First-principles data

HSE06 hybrid DFT run on Y2ZrTaAs2 (#71) finished: density of states N(E) averaged over approximately EF ± 0.4 eV = 0.639 states/eV per atom, ω_max(Γ) of the simulation cell = 244.2 cm^-1, ΔH_mix relative to YZrAs (I4/mmm) and YTaAs (I4/mmm) = 17.14 meV/atom
HSE06 hybrid DFT run on CuBSe2 (#12) finished: density of states N(E) averaged over approximately EF ± 0.4 eV = 0.161 states/eV per atom